Simulation summary

1. Sc$_{2}$ZrO(10$\bar{1}$1) surface (space group P6$_{3}$/mmc), half a layer of O termination above Zr: DFT (r2SCAN) perpendicular relaxation of the outermost oxygen atoms away from the slab's central plane -0.35 angstrom